First-principles data

1. ScTaO4 [Cmmm]: MACE-MPA-0 (machine-learned potential) atomic volume 12.2 A^3/atom